Computed values

Within HSE06, As substituting for Se (site 5 of 6) in Cd3Hg2ZnSe6 in Pm (1 in 12) (remark: doubtful: the run may have ended in a false, metastable or unconverged electronic or spin state) is found to have a computed widest gap near the Fermi level of 0.654 eV, a computed gap between filled and empty levels of 0.000 eV, a net spin moment of the cell of 0.000 μB and a largest spin moment on one atom of 0.000 μB.
An Au substitutional on Pt (site 1 of 3) in trigonal Al9CuNi2Pt3 in #156 (substitution level 1/9) was studied in MACE-MPA-0 (machine-learned potential), where its substitution energy equals 1.56 eV.
A Ra substitutional on Cs (site 2 of 2) in tetragonal FeCsF4 in #129 (substitution level 1/4) was studied in PBEsol (remark: not the ground state; doubtful: the cell's symmetry or starting geometry may have kept it from a lower structure), where its substitution energy equals -3.24 eV.
Within r2SCAN, CuInSe2 in P-4m2 is found to have a lattice constant a of 4.124 Å, a lattice constant c of 5.784 Å, a density of 5.677 g/cm³, a mean distance to the nearest neighbour of 2.474 Å and a mean distance from Se to its 4 nearest neighbours of 2.522 Å. Experiment gives CuInSe2 (chalcopyrite, I-42d) a density of 5.77 g/cm³.